TiTaCN in P31m, constrained to the VTaCN lattice / rev-vdW-DF2 / electronic density of states near the Fermi level (within about 0.4 eV) 0.427 states/eV per atom
Hf2Ta3NbC4 in C2 / r²SCAN / electronic density of states near the Fermi level (within about 0.4 eV) 0.300 states/eV per atom / maximum zone-centre phonon frequency ω_max of the modelled cell 702.7 cm⁻¹ / excess enthalpy over a mechanical mixture of Immm HfNb2C2 and Immm HfTa2C2 -1.305 meV per atom
TiRhAg2Al8 in P422 / r²SCAN / electronic density of states near the Fermi level (within about 0.4 eV) 0.423 states/eV per atom
Pt3Au6Zn2Hg in Cmm2 / DFT-LDA / electronic density of states near the Fermi level (within about 0.4 eV) 0.315 states/eV per atom
PtAu in P4/nmm, 2 + 2 superlattice / DFT-LDA / electronic density of states near the Fermi level (within about 0.4 eV) 0.893 states/eV per atom
Mo3SnS7Te in P3m1, uniaxial ε_[1-100] = +1%, ε_⊥ = 0 / rVV10 / electronic density of states near the Fermi level (within about 0.4 eV) 0.120 states/eV per atom / strain energy per atom 1.056 meV per atom / axial stress under uniaxial loading (tensile positive) 1.639 GPa
Ba6CoNi2Ge3 in Cm / HSE / electronic density of states near the Fermi level (within about 0.4 eV) 0.471 states/eV per atom / spin polarization near the Fermi level 3.26 %
Pt5Ag4 in I4/mmm / DFT-LDA / electronic density of states near the Fermi level (within about 0.4 eV) 0.795 states/eV per atom
Zr2Pt2Se7Te in P3m1, +1.5% axial strain in the [1-100] direction / r²SCAN+D3(BJ) / electronic density of states near the Fermi level (within about 0.4 eV) 0.208 states/eV per atom / strain energy per atom 1.883 meV per atom / axial stress under uniaxial loading (tensile positive) 1.677 GPa
Sr2Ru4GaGeAs2 in Amm2 / vdW-DF-cx / electronic density of states near the Fermi level (within about 0.4 eV) 0.549 states/eV per atom / excess enthalpy over a mechanical mixture of I4mm SrRu2GeAs and I4mm SrRu2GaAs -1.977 meV per atom
Nb5W3 in R32 / DFT-LDA / electronic density of states near the Fermi level (within about 0.4 eV) 1.058 states/eV per atom / maximum zone-centre phonon frequency ω_max of the modelled cell 248.2 cm⁻¹
CuBiIn4 in P4/mmm / optPBE-vdW / electronic density of states near the Fermi level (within about 0.4 eV) 0.440 states/eV per atom
CoAlRuCu in I4/mmm / HISS / electronic density of states near the Fermi level (within about 0.4 eV) 0.315 states/eV per atom / spin polarization near the Fermi level 6.49 % / maximum zone-centre phonon frequency ω_max of the modelled cell 337.5 cm⁻¹ / maximum atom-resolved spin moment 1.898 μB
Mn2Mo in Fmmm / r²SCAN+rVV10 (remark: doubtful) / electronic density of states near the Fermi level (within about 0.4 eV) 0.881 states/eV per atom / spin polarization near the Fermi level -35.24 % / maximum atom-resolved spin moment 3.234 μB
Ni2Pt in P-3m1 / HSE / electronic density of states near the Fermi level (within about 0.4 eV) 0.476 states/eV per atom / spin polarization near the Fermi level -44.45 % / maximum atom-resolved spin moment 1.202 μB
YSc3Al4Pb4 in Cm / rev-vdW-DF2 / electronic density of states near the Fermi level (within about 0.4 eV) 0.451 states/eV per atom